DFT results

r2SCAN gives the Σ19 (116)[1-10] symmetric tilt grain boundary in fcc Rh (remark: may depend on the cell's size; may include another fault beside the boundary) a minimum Rh-Rh distance of 2.54 Å.